DFT results

DFT-PBEsol gives Mg-doped polar orthorhombic ZrO₂ (Pca2₁) with Mg on 3.12% of cation sites and charge-compensating vacancies on 1.56% of O sites (film orientation (111), +1% biaxial strain, single quasi-random Zr₃₁MgO₆₃ supercell, lowest unconstrained path located for switching 32 formula units) (remark: not checked against measurements; its saddle is one of uniform reversal) a polarization reversal barrier of 22.8 meV per formula unit.